With HSE06 ΔSCF on r2SCAN geometries, we obtain for a complex of O replacing C and S replacing C in 4H-SiC (4H polytype, charge 0, on the C site with 4 Si at 1.89 Å and the C site with 4 Si at 1.88 to 1.90 Å, atom: O with 2 Si at 1.62 to 1.67 Å, part of the defect) (remark: such values missed their lab check) an O 1s core-level binding energy shift relative to substitutional O on the C site in charge state +2 of -3.46 eV.
Calculations on an O atom (neighbours In at 2.11 Å (which has 6 O), In at 2.13 Å (6 O), In at 2.20 Å (5 O), In at 2.35 Å (6 O); 2.3 Å from the defect) at an O vacancy (charge +2; the missing O was bonded to 4 In; nearest metals In at 2.1 Å, In at 2.3 Å, In at 2.6 Å, In at 2.7 Å and In at 3.3 Å) in amorphous In₂O₃ with r2SCAN ΔSCF (remark: not checked against measurements; a learned potential made the glass; without the cell's charged background, about 0.2 eV higher per unit of positive charge) yield an O 1s binding energy relative to the average for oxygen in the defect-free film of 0.34 eV.
Calculations on an O atom (neighbours Ga at 1.84 Å (which has 4 O), Ga at 1.85 Å (5 O), Zn at 2.09 Å (4 O)) in amorphous Ga-Zn-O with Ga:Zn = 2:1 (sample 4, generated by quenching, no defect introduced) with HSE06 ΔSCF on r2SCAN geometries (remark: not checked against measurements; a learned potential made the glass) yield an O 1s binding energy relative to the average for oxygen in the defect-free film of -0.25 eV.
With PBEsol ΔSCF on HSE06 geometries, we obtain for an O atom (bonded to 1 H at 0.98 Å, 1 Si at 1.66 Å and 1 Hf at 2.35 Å; bonded to the added H; 0.7 Å into the amorphous SiO2 from the interface) at interstitial H (charge +1; 0.9 Å into the amorphous SiO2 from the interface) in a stack of a-HfO₂-coated a-SiO₂ (remark: atoms' shifts narrowly missed their lab check; one small model of the interface) a change in the same atom's O 1s binding energy on introducing the defect of 2.77 eV, a ΔE_B^initial(O 1s) vs. the same atom without the defect of 2.14 eV and a final-state contribution to the O 1s core-level shift relative to the same atom without the defect of 0.63 eV.
Calculations on an O atom (in CH3AlClO3; bonded to H and O; accepting an H bond from O, donating an H bond to O) of the adsorbed product of the step O-AlMeCl* + O3 → O-AlCl(CH2-OOOH)* (earlier: AlMe2Cl monomer binds at O-H and loses Me as CH4) on α-cristobalite SiO2(101) with 4.9 single silanols per nm² (coverage 0.61 per nm²) with HSE06 ΔSCF on r2SCAN+rVV10 geometries (remark: not checked against measurements; the product may have lower forms; less sure, as electrons probably drifted into a level that the hole pulls down) yield an O 1s core-level shift with respect to O bound to another O in gaseous O₃ of -2.09 eV.
Calculations on an O atom (of a hydroxyl; neighbours Ga at 2.01 Å (which has 5 O), Ga at 2.11 Å (5 O), Zn at 2.19 Å (4 O); H at 0.967 Å; 0.97 Å from the defect) at interstitial H (charge -1; as a hydroxyl; nearest metals Ga at 2.5 Å, Zn at 2.6 Å, Ga at 2.7 Å, Zn at 2.8 Å and Ga at 3.0 Å) in amorphous Ga-Zn-O with Ga:Zn = 5:1 with LAK ΔSCF on r2SCAN geometries (remark: a learned potential made the glass; metals trap two of the electrons; without the cell's charged background, about 0.2 eV higher per unit of positive charge) yield an O 1s binding energy relative to the average for oxygen in the defect-free film of 0.83 eV.
With PBEsol ΔSCF on HSE06 geometries, we obtain for an O atom (bonded to 1 Si at 1.65 Å and 2 Hf at 2.09 to 2.58 Å; 3.5 Å from the defect's centre; 0.9 Å into the amorphous SiO2 from the interface) at interstitial H (charge +1; 2.0 Å into the amorphous SiO2 from the interface) in a stack of amorphous Hf0.5Zr0.5O2 on amorphous SiO2 (remark: atoms' shifts narrowly missed their lab check; one small model of the interface; includes this model's interface dipole; not converged with the cell's size) an E_B − ⟨E_B⟩ for O 1s (average taken inside the amorphous Hf₀.₅Zr₀.₅O₂ without the defect) of 1.11 eV and an initial-state contribution to the O 1s core-level shift relative to the mean line position inside defect-free amorphous Hf₀.₅Zr₀.₅O₂ of 0.37 eV.
Calculations on an O atom (bonded to 2 Al at 1.74 to 1.76 Å with an angle of 112°; 3.4 Å from the defect's centre; 4.8 Å into the amorphous Al2O3 from the other interface) at an O vacancy (charge 0; 5.1 Å into the amorphous Al2O3 from the interface) in a stack of a-HfO₂-coated a-Al₂O₃ with PBEsol ΔSCF on HSE06 geometries (remark: atoms' shifts narrowly missed their lab check; one small model of the interface) yield a change in the same atom's O 1s binding energy on introducing the defect of -0.05 eV, a ΔE_B^initial(O 1s) vs. the same atom without the defect of 0.00 eV and a final-state contribution to the O 1s core-level shift relative to the same atom without the defect of -0.05 eV.
Calculations on an O atom (bonded to 2 Ga at 1.88 to 1.89 Å and 1 Zn at 1.94 Å; 3.2 Å from the defect's centre; 1.1 Å into the amorphous InGaZnO4 from the interface) at an O vacancy with added S (charge 0; 0.3 Å into the amorphous Al2O3 from the interface) in a stack of a-Al₂O₃-coated a-InGaZnO₄ with HSE06 ΔSCF (remark: atoms' shifts narrowly missed their lab check; one small model of the interface; includes a wider rearrangement of the stack) yield an E_B − ⟨E_B⟩ for O 1s (average taken inside the amorphous InGaZnO₄ without the defect) of -0.66 eV.
With r2SCAN ΔSCF on HSE06 geometries, we obtain for an O atom (bonded to 1 Si at 1.61 Å and 1 Ga at 1.83 Å with an angle of 155°; 3.0 Å from the defect's centre; 1.0 Å into the amorphous SiO2 from the interface at the Ga face (0001) of GaN) at a Ga dangling bond (backed by three N) with added Cl (charge 0; 0.1 Å into the amorphous SiO2 from the interface at the Ga face (0001) of GaN) in a stack of GaN with SiO₂ films on its polar faces (remark: atoms' shifts narrowly missed their lab check; one small model of the interface) a change in the same atom's O 1s binding energy on introducing the defect of -0.05 eV.
Calculations on F on O's site next to Y on Ge's site in alpha-quartz GeO2 (space group P3121) (charge -2, atom: O with 1 Ge at 1.70 Å and 1 Y at 2.12 Å, 2.1 Å from the defect) with HSE06 ΔSCF on r2SCAN geometries (remark: such values missed their lab check) yield an O 1s BE shift vs. pristine crystal of -2.84 eV.
With PBEsol ΔSCF on HSE06+D3(BJ) geometries, we obtain for an O atom (bonded to 4 Hf at 2.07 to 2.34 Å; 2.4 Å from the defect's centre; 6.1 Å into the amorphous HfO2 from the other interface) at an O vacancy (charge 0; 6.2 Å into the amorphous HfO2 from the interface) in a stack of amorphous HfO2 on monolayer WS2 (remark: atoms' shifts narrowly missed their lab check; one small model of the interface) an E_B − ⟨E_B⟩ for O 1s (average taken inside the amorphous HfO₂ without the defect) of 0.29 eV, an initial-state contribution to the O 1s core-level shift relative to the mean line position inside defect-free amorphous HfO₂ of 0.39 eV and a final-state contribution to the O 1s core-level shift relative to the mean line inside defect-free amorphous HfO₂ of -0.10 eV.
Calculations on an O atom (neighbours In at 2.11 Å (which has 5 O), In at 2.18 Å (5 O), In at 2.19 Å (5 O), In at 2.25 Å (6 O)) in a-In–Ga–Zn–O with cation ratio In:Ga:Zn = 10:1:1 (sample 7, generated by quenching, no defect introduced) with HSE06 ΔSCF on r2SCAN geometries (remark: not checked against measurements; a learned potential made the glass) yield an O 1s binding energy relative to the average for oxygen in the defect-free film of -0.09 eV.
Calculations on an O atom (bonded to 1 H at 1.00 Å, 1 Ga at 2.02 Å and 2 In at 2.18 to 2.44 Å; bonded to the added H; 3.0 Å into the amorphous In3GaZn2O8 from the interface) at an O vacancy with added 2 H (charge +4; 2.1 Å into the amorphous In3GaZn2O8 from the interface) in a stack of a-HfO₂-coated a-In₃GaZn₂O₈ with r2SCAN ΔSCF on HSE06 geometries (remark: atoms' shifts narrowly missed their lab check; one small model of the interface; includes a wider rearrangement of the stack; the passivant doesn't stay bonded at the defect) yield a change in the same atom's O 1s binding energy on introducing the defect of 2.64 eV.
With LAK ΔSCF on r2SCAN geometries, we obtain for the O atom (of those within 4 Å) whose 1s level changes most at an O vacancy holding one H (charge +1) in a-In–Ga–Zn–O with cation ratio In:Ga:Zn = 3:2:1 (remark: not checked against measurements; a learned potential made the glass; without the cell's charged background, about 0.2 eV higher per unit of positive charge; some sites include a lasting rearrangement of the glass) a mean O 1s binding-energy shift of the 3 sites coordinated by 1 In and 2 Ga, referenced to the mean for O in the defect-free film of -0.27 eV and a ΔE_B(O 1s) relative to the O average in the defect-free film (mean of the 3 sites coordinated to 1 In, 2 Ga and 1 Zn) of 0.94 eV.
Calculations on a complex of N replacing O and the O vacancy in rhombohedral LaAlO₃ (space group R-3c) (charge +3, atom: O with 1 N at 1.64 Å, 1 Al at 1.84 Å and 3 La at 2.43 to 3.23 Å, 1.6 Å from the defect) with HSE06 ΔSCF on r2SCAN geometries (remark: such values missed their lab check) yield an O 1s BE shift vs. pristine crystal of 2.31 eV.
With HSE06 ΔSCF on r2SCAN geometries, we obtain for a complex of Nb replacing Hf and a native O interstitial in m-HfO₂ (charge -1, atom: O with 1 Nb at 2.00 Å, 2 Hf at 2.17 to 2.23 Å and 5 O at 2.28 to 2.57 Å, part of the defect) (remark: such values missed their lab check) an O 1s binding energy minus its site-averaged value in the defect-free lattice of -0.97 eV.
Calculations on an O atom (neighbours Zn at 1.97 Å (which has 4 O), Zn at 1.98 Å (4 O), In at 2.06 Å (4 O), In at 2.35 Å (6 O)) in amorphous In-Zn-O with In:Zn = 2:1 (sample 5, generated by quenching, no defect introduced) with LAK ΔSCF on r2SCAN geometries (remark: not checked against measurements; a learned potential made the glass) yield an O 1s binding energy relative to the average for oxygen in the defect-free film of 0.26 eV.
With r2SCAN ΔSCF on r2SCAN+rVV10 geometries, we obtain for an O atom (in C11H10Co2O5; bonded to C, and to Ti of the surface; O-C 1.19 Å, O-surface Ti 2.28 Å; one of 3 alike) of the adsorbed product of the step CCTBA → CO* + C11H10Co2O5* (CCTBA dissociates at its Co-C bond) on clean TiN(100) (surface coverage 0.86 nm⁻²) (remark: not checked against measurements; the product may have lower forms) a ΔE_B(O 1s) + Φ(adsorbate-free surface), relative to gaseous Co2(CO)6(HC≡CtBu), O bonded to C of -3.81 eV, an initial-state part of the O 1s shift (relative to O bonded to C in gaseous CCTBA, after adding the adsorbate-free surface's work function) of -1.76 eV and a final-state (screening) part of the O 1s shift (relative to O bonded to C in gaseous CCTBA, after adding the adsorbate-free surface's work function) of -2.05 eV.
Calculations on a surface O atom (bonded to 4 La; 0.9 Å below the adsorbate-free surface's top heavy atom; one of 3 alike) beside reacted hexafluorobutadiene (split into 3 × F (on La) and C4F3 (on La and O)) on clean hexagonal La₂O₃(0001) (surface coverage 0.83 nm⁻²) with PBEsol ΔSCF on r2SCAN+rVV10 geometries (remark: its lab check passed, but had no case like this; the substrate's O line converged slowly; other products may be lower; a little less sure, as it converged slowly) yield an O 1s BE shift from the substrate signal of 0.06 eV.
With r2SCAN ΔSCF, we obtain for an O atom (neighbours Ga at 1.83 Å (which has 4 O), Zn at 2.01 Å (4 O), In at 2.11 Å (4 O); 2.61 Å from the defect) at an O vacancy holding one H (charge -1; as H on metal; the missing O was bonded to 1 In, 1 Ga and 1 Zn; nearest metals Ga at 1.7 Å, Zn at 1.7 Å, In at 2.4 Å, Ga at 2.6 Å and In at 2.9 Å) in amorphous InGaZnO₄ (remark: not checked against measurements; a learned potential made the glass; it may ionize in a larger cell; metals trap two of the electrons, and in HSE06 such forms are almost never as stable as charge +1; without the cell's charged background, about 0.2 eV higher per unit of positive charge) an O 1s binding energy relative to the average for oxygen in the defect-free film of 0.09 eV.
With PBEsol ΔSCF on HSE06 geometries, we obtain for an O atom (bonded to 2 Ga at 1.77 to 1.82 Å with an angle of 144°; 1.1 Å into the β-Ga2O3 from the interface) in a stack of amorphous SiO₂ layer on beta-Ga₂O₃(001) (remark: atoms' shifts narrowly missed their lab check; one small model of the interface) an O 1s binding energy shift with respect to the average peak position within the β-Ga₂O₃ of -0.74 eV, an initial-state part of the O 1s shift (relative to the mean line inside the β-Ga2O3) of -0.79 eV and a final-state (screening) part of the O 1s shift (relative to the mean line inside the β-Ga2O3) of 0.05 eV.
With r2SCAN ΔSCF, we obtain for a complex of Sr replacing Hf and the O vacancy in HfZrO₄ (space group Pc) (polar orthorhombic phase, Hf and Zr in alternate (001) planes, charge -2, on the O site with 2 Hf at 2.04 to 2.13 Å and 1 Zr at 2.17 Å, atom: O with 2 Zr at 2.08 to 2.22 Å, 1 Hf at 2.12 Å and 1 Sr at 2.52 Å, 2.5 Å from the defect) (remark: such values missed their lab check) an O 1s binding energy shift with respect to the corresponding site in the pristine bulk of -0.79 eV, an O 1s binding energy minus its site-averaged value in the defect-free lattice of -0.56 eV, an initial-state contribution to the O 1s core-level shift relative to the same site in the perfect crystal of -0.76 eV and a final-state contribution to the O 1s core-level shift relative to the same site in the perfect crystal of -0.03 eV.
Calculations on an O atom (bonded to C and Si; one of 2 alike) of intact adsorbed Si(OEt)4 on clean NiSi(010) (Pnma setting, b the shortest axis) (surface coverage 0.44 nm⁻²) with r2SCAN ΔSCF on r2SCAN+rVV10 geometries (remark: not checked against measurements; the thin slab distorts; the surface is metastable, as it has a lower form) yield a core-level O 1s binding-energy shift (relative to O bonded to C and Si in gaseous Si(OEt)4, after adding the adsorbate-free surface's work function) of 1.01 eV, an initial-state part of the O 1s shift (relative to O bonded to C and Si in gaseous Si(OEt)4, after adding the adsorbate-free surface's work function) of 2.43 eV and a final-state (screening) part of the O 1s shift (relative to O bonded to C and Si in gaseous Si(OEt)4, after adding the adsorbate-free surface's work function) of -1.42 eV.
With LAK ΔSCF on r2SCAN geometries, we obtain for an O atom (neighbours Zn at 1.90 Å (which has 4 O), Zn at 1.92 Å (4 O), Zn at 1.96 Å (4 O), Zn at 2.16 Å (4 O); 3.8 Å from the defect) at an O vacancy holding one H (charge -1; as H on metal; the missing O was bonded to 2 In and 2 Zn; nearest metals Zn at 1.9 Å, In at 1.9 Å, Zn at 2.4 Å, In at 2.6 Å and Zn at 3.0 Å) in amorphous In-Zn-O with In:Zn = 1:2 (remark: not checked against measurements; a learned potential made the glass; it may ionize in a larger cell; metals trap two of the electrons, and in HSE06 such forms are almost never as stable as charge +1; without the cell's charged background, about 0.2 eV higher per unit of positive charge) an O 1s binding energy relative to the average for oxygen in the defect-free film of 0.03 eV.
Calculations on Ca on Al's site next to Ge on Al's site in alpha-Al2O3 (space group R-3c) (charge 0, atom: O with 2 Al at 1.84 to 1.89 Å, 1 Ge at 1.92 Å and 1 Ca at 2.33 Å, 1.9 Å from the defect) with HSE06 ΔSCF on r2SCAN geometries (remark: such values missed their lab check) yield an O 1s BE shift vs. pristine crystal of -0.13 eV.
Calculations on an O atom (bonded to 1 Zn at 1.98 Å and 2 Hf at 1.98 to 2.08 Å; 2.8 Å from the defect's centre; 1.0 Å into the amorphous HfO2 from the interface) at an O vacancy with added 2 F (charge 0; 1.4 Å into the amorphous InGa3Zn2O8 from the interface) in a stack of a-HfO₂-coated a-InGa₃Zn₂O₈ with HSE06 ΔSCF (remark: atoms' shifts narrowly missed their lab check; one small model of the interface; includes a wider rearrangement of the stack) yield a change in the same atom's O 1s binding energy on introducing the defect of -0.49 eV.
Calculations on a complex of Ca replacing Zr and Ge replacing Zr in monoclinic ZrO₂ (space group P2₁/c) (charge -2, atom: O with 1 Ge at 1.82 Å, 1 Zr at 2.10 Å and 1 Ca at 2.34 Å, 1.8 Å from the defect) with r2SCAN ΔSCF (remark: such values missed their lab check) yield an O 1s binding energy shift with respect to the corresponding site in the pristine bulk of -0.53 eV, an O 1s binding energy minus its site-averaged value in the defect-free lattice of -0.76 eV, an initial-state contribution to the O 1s core-level shift relative to the same site in the perfect crystal of -0.65 eV and a final-state contribution to the O 1s core-level shift relative to the same site in the perfect crystal of 0.12 eV.
Calculations on an O atom (neighbours Zn at 1.97 Å (which has 5 O), In at 2.12 Å (5 O), In at 2.14 Å (5 O), Zn at 2.27 Å (5 O)) in a-In–Ga–Zn–O with cation ratio In:Ga:Zn = 5:1:3 (sample 6, generated by quenching, no defect introduced) with HSE06 ΔSCF on r2SCAN geometries (remark: not checked against measurements; a learned potential made the glass) yield an O 1s binding energy relative to the average for oxygen in the defect-free film of -0.20 eV.
Calculations on an O atom (bonded to Ru, and to Pt of the surface; one of 3 alike) of intact adsorbed RuO4 on clean (111) surface of platinum (surface coverage 0.94 nm⁻²) with RPBE ΔSCF on r2SCAN+rVV10 geometries (remark: not checked against measurements) yield an O 1s BE shift (after adding the work function of the surface without adsorbates, reference: O attached to Ru in RuO₄ vapor) of -3.83 eV.
With r2SCAN ΔSCF, we obtain for an O atom (of a hydroxyl; neighbours Ga at 1.98 Å (which has 5 O), Zn at 1.98 Å (4 O), Zn at 2.00 Å (4 O); H at 1.019 Å; 1.02 Å from the defect) at interstitial H (charge +1; as a hydroxyl; nearest metals Zn at 2.3 Å, Ga at 2.3 Å, Zn at 2.4 Å, Ga at 2.6 Å and Ga at 2.6 Å) in amorphous Ga-Zn-O with Ga:Zn = 1:1 (remark: a learned potential made the glass; without the cell's charged background, about 0.2 eV higher per unit of positive charge) an O 1s binding energy relative to the average for oxygen in the defect-free film of 1.05 eV.
Calculations on an O atom (bonded to 3 Al at 1.77 to 1.85 Å; 2.7 Å from the defect's centre; 2.4 Å into the amorphous Al2O3 from the interface) at an O vacancy (charge -1; spin moment 1 μB; at the interface) in a stack of orthorhombic Hf₀.₅Zr₀.₅O₂(100) film on an amorphous Al₂O₃ substrate with r2SCAN ΔSCF on HSE06 geometries (remark: atoms' shifts narrowly missed their lab check; one small model of the interface; the alloy is an ordered stand-in; the mean of any spin-split line; includes this model's interface dipole) yield an O 1s core-level shift from the average line within undefected orthorhombic-phase Hf₀.₅Zr₀.₅O₂ of 0.23 eV.